{"compound": "S", "space_group": "Cmme", "method": "HSE06+D3", "computed direct gap E_g,dir [eV]": 2.011}
{"compound": "Cl1 Lu1 O4 Sb2", "space_group": "P4/mmm", "system": "+2.4% biaxial (100) strain at constant perpendicular cell length", "method": "hybrid DFT (HSE06)", "computed direct gap E_g,dir [eV]": 2.516}
{"compound": "Pt2 Si1 Ti3", "space_group": "P4/mmm", "method": "DFT-LDA", "average volume per atom [Å³/atom]": 14}
{"compound": "L12 Fe3Ga", "system": "+2% (001) biaxial strain", "method": "HSE03", "remark": "without LO-TO splitting", "highest Γ-point phonon frequency [1/cm]": 292}
{"compound": "Cs2RbPF6", "space_group": "Fm-3m", "method": "PET-MAD-S 1.6 (machine-learned potential)", "B_0 [GPa]": 35}
{"compound": "F3 H2 P1", "space_group": "Cmcm", "system": "under an applied pressure of 0.5 GPa", "method": "PBEsol+D3", "remark": "without LO-TO splitting", "highest Γ-point phonon frequency [1/cm]": 2555}
{"compound": "Al2 Mg1 S1 Se1 Te2", "space_group": "P1", "method": "MACE-MPA-0 (machine-learned potential)", "average volume per atom [Å³/atom]": 29}
{"compound": "tungsten trifluoride", "space_group": "C2/m", "system": "+2.4% biaxial (001) strain at constant perpendicular cell length", "method": "r2SCAN+rVV10", "remark": "without LO-TO splitting", "highest Γ-point phonon frequency [1/cm]": 587}